Simulation summary

crystal & space group & case & experiment & theory & calculated band gap [eV] \\
\hline
cubic antiperovskite Mg3NAs & - & - & - & HSE06 & 2.33 \\
rhombohedral KNbO3 & - & +1.5% uniaxial deformation along [1-100], cell otherwise fixed & - & HSE06 & 3.72 \\
Zn2PbSnS4 & P2/m, no. 10 & - & - & rMS-RPBEl & 0.00 \\
CsBa2TaO5 & Immm, no. 71 & - & - & PBEsol & 3.24 \\
BaPdLi2 & R-3m, no. 166 & - & - & HSE06 & 0.00 \\
As2S2Se & R-3m, no. 166 & lattice fixed to that of Sb2S2Se & unstrained As2S2Se (amorphous): optical gap 2.1 eV & ωB97X & 5.40 \\
Cr8Al3B & P422, no. 89 & - & - & PBEsol & 0.00 \\
LiSrN & P4_2/mmc, no. 131 & - & - & HSE06 & 1.17 \\